Simulation summary

Task: estimate the r²SCAN+rVV10 result for the reaction O-H* + Hf(MeCp)2Me(OMe) → O-Hf(MeCp)2Me* + MeOH (Hf(MeCp)2Me(OMe) = methoxo(methyl)bis(methylcyclopentadienyl)hafnium) at a full inhibitor layer of acetylacetone (enol) (bound by Hacac + OH* → C5H7O2* + H2O; 3.3 per nm²), less one molecule per cell, on a-HfO2 (6.7 OH/nm²) (cell footprint 1.19 nm²) (remark: a spectator ligand has slipped on or left its metal; one patch of a glass that a learned potential made).
Answer: Bader charge of the reacting H atom at the transition state 0.62 e and Bader charge of the reacting Hf atom at the transition state 2.32 e

Task: estimate the r²SCAN+rVV10 result for the reaction O-H* + Hf(OiPr)4 → O-Hf(OiPr)3* + iPrOH (Hf(OiPr)4 = tetraisopropoxohafnium) on model SiOCH: methylated a-SiO2, 2.8 Si-CH3 nm⁻², 1.4 OH nm⁻² (cell footprint 1.45 nm²) (remark: one patch of a glass that a learned potential made; the slab may have a lower form).
Answer: Bader charge of the reacting H atom at the transition state 0.63 e and Bader charge of the reacting Hf atom at the transition state 2.67 e

Q: What does r²SCAN+rVV10 give for the reaction N-H* + Mo(NMe2)4 → N-Mo(NMe2)3* + HNMe2 (Mo(NMe2)4 = tetrakis(dimethylamido)molybdenum) on β-Si3N4(0001) with 6.0 OH and 6.0 NH per nm² (1.50 nm² cell) (remark: an unconfirmed saddle; its electronic state is in doubt; the slab has a lower form)?
A: The Bader charge of the reacting H atom at the transition state is 0.39 e and the Bader charge of the reacting Mo atom at the transition state is 1.83 e.

Task: estimate the r²SCAN+rVV10 result for the reaction O-H* + GaMe3 → O-GaMe2* + CH4 (first ligand exchange) on hydroxylated monoclinic ZrO2(-111), with 2.3 terminal OH, 2.3 bridging OH and 2.3 H2O per nm² (cell cross-section 1.33 nm² parallel to the surface).
Answer: Bader charge of the reacting H atom at the transition state 0.45 e, Bader charge of the reacting Ga atom at the transition state 1.48 e and Bader charge of the reacting C atom at the transition state -0.49 e

Task: estimate the r²SCAN+rVV10 result for the reaction [C4H10O3P]H* + MoO2Cl2 → [C4H10O3P]MoOCl2(OH)* at a full inhibitor layer of butylphosphonic acid (bound by BuPO3H2 → PC4H10O3* + ½ H2; 5.4 per nm²) on bare W(110) (1.48 nm² cell).
Answer: Bader charge of the reacting H atom at the transition state 0.61 e and Bader charge of the reacting Mo atom at the transition state 2.21 e

Q: What does r²SCAN+rVV10 give for the reaction O-H* + AlBr3 → O-AlBr2* + HBr (first ligand exchange) on hydroxylated (0001) surface of α-Al2O3 with a bridging OH density of 15.3 nm⁻² (cell cross-section 1.37 nm² parallel to the surface)?
A: The Bader charge of the reacting H atom at the transition state is 0.33 e, the Bader charge of the reacting Al atom at the transition state is 2.50 e and the Bader charge of the reacting Br atom at the transition state is -0.40 e.

Q: What does r²SCAN+rVV10 give for the reaction O-H* + butanal → O-(butanal·H)* on H/O/TiN(111) with a full O layer on the next-layer N sites and an H:O ratio of 1:3, H sitting on O (cell footprint 0.93 nm²)?
A: The Bader charge of the reacting H atom at the transition state is 0.65 e and the Bader charge of the reacting C atom at the transition state is 0.92 e.